Simulation summary

Crystal, System, Method, Remark, "Adsorption energy, negative when adsorption is favourable [eV]"
"AlEt3 adsorbed on bare α-quartz SiO2(0001), closed by siloxane bridges", "coverage 0.70 per nm², intact", r2SCAN+rVV10 in VASP, "not checked against measurements; counts from the monomer, though the vapour can be largely dimers", -0.69
zinc acetylacetonate Zn(acac)2 on hydroxylated α-Al2O3(0001) with 15.3 bridging OH per nm², "undissociated, 0.73 molecules/nm²", rev-vdW-DF2//r2SCAN+rVV10, not checked against measurements, -1.75